Calculated properties

FeOCl (Pmmn, no. 59) / r2SCAN+rVV10 / density: 3.68 g/cm³ / energy above competing phases: 7 meV/atom / cohesive energy: 4.50 eV/atom [experiment: density 3.606 g/cm³ (single crystal, X-ray density)]
Li2SrO2 (P-3m1, no. 164) / DFT (r2SCAN) / density: 3.71 g/cm³ / cohesive energy: 4.43 eV/atom
BaBi3 (Pm-3m, no. 221) / r2SCAN+rVV10 / density: 9.52 g/cm³ / energy above competing phases: 47 meV/atom / cohesive energy: 3.03 eV/atom / states at Fermi level: 0.51 per eV per atom
ErOs3B2 (P6/mmm, no. 191) / DFT (r2SCAN) / density: 15.93 g/cm³ / energy above competing phases: 63 meV/atom / states at Fermi level: 0.44 per eV per atom
LiMgHf2Al2 (P-4m2) / DFT (PBE) / density: 6.35 g/cm³ / energy above competing phases: 184 meV/atom / cohesive energy: 3.90 eV/atom / states at Fermi level: 0.67 per eV per atom
Cs2LiTbCl6 (Fm-3m, no. 225) / r2SCAN+rVV10 / density: 3.80 g/cm³ / energy above competing phases: -27 meV/atom
wurtsalt ZnZrN2 / r2SCAN+D4 / density: 6.29 g/cm³ / energy above competing phases: -54 meV/atom
UCu2Si2 (I4/mmm, no. 139) / DFT (r2SCAN) / density: 8.80 g/cm³ / energy above competing phases: -72 meV/atom / cohesive energy: 4.95 eV/atom / states at Fermi level: 0.44 per eV per atom
chalcopyrite MgSiAs2 (I-42d, no. 122) / DFT (r2SCAN) / density: 3.59 g/cm³
WSeBr (P-1, no. 2) / r2SCAN+rVV10 / density: 8.40 g/cm³ / energy above competing phases: 96 meV/atom / cohesive energy: 4.68 eV/atom
rhombohedral perovskite BiAlO3 / DFT (r2SCAN) / density: 8.47 g/cm³ / energy above competing phases: 53 meV/atom / cohesive energy: 5.14 eV/atom [experiment: density 8.201 g/cm³ (perovskite, from unit-cell volume)]
Pd2CuAg5 (I4mm, no. 107) / DFT (r2SCAN) / density: 10.64 g/cm³ / energy above competing phases: 38 meV/atom / cohesive energy: 3.35 eV/atom / states at Fermi level: 0.28 per eV per atom
Li2(OH)I (Pnma) / DFT (r2SCAN) / density: 2.74 g/cm³ / energy above competing phases: -5 meV/atom / cohesive energy: 3.48 eV/atom
Zr2Ti5N8 (C2/m) / DFT (r2SCAN) / density: 5.52 g/cm³ / cohesive energy: 6.69 eV/atom / states at Fermi level: 0.31 per eV per atom
Ca2H2S3 (P-3m1, no. 164) / DFT (PBEsol) / density: 2.13 g/cm³
Y3O4I (P4/mmm, no. 123) / DFT (r2SCAN) / density: 5.27 g/cm³ / cohesive energy: 6.55 eV/atom